DFT results

formula & system & method & remark & segregation energy of Y dopants from mid-film sites (negative if energetically favourable) [eV per Y] \\
\hline
isolated AlN(0001) slab of 7 cation planes built from the P6_3mc wurtzite phase & 2×2 lateral cell, 3 adsorbed OH⁻ on the positive polar face and 3 H⁺ on the negative one, 1 Y on Al sites per 33 Å² in the first cation layer of the negative face & one-shot HSE06 on r2SCAN+rVV10 orbitals and geometries & the same calculation in r2SCAN+rVV10 missed its lab check; includes a lasting rearrangement of the host & -0.042 \\
isolated slab with 6 metal-atom layers built from bulk P42/nmc Hf$_{0.5}$Zr$_{0.5}$O$_2$ in the (101) orientation & indexed on a 3.6 × 3.6 × 5.2 Å cell, Hf and Zr in alternate planes, 1×2 cell, bare, doped with 2 Y for Hf and 1 O vacancy per 90 Å² cell, dopants in the outermost cation layer at the face with the lower vacuum level before doping & r2SCAN+rVV10 & this method missed its lab check; the doped film is only metastable & -0.863 \\